First-principles data

Task: estimate the vdW-DF-cx result for Ta₂ZrHfSi₂ (space group Cm).
Answer: density of states within about 0.2 eV of the Fermi level 0.542 states/eV per atom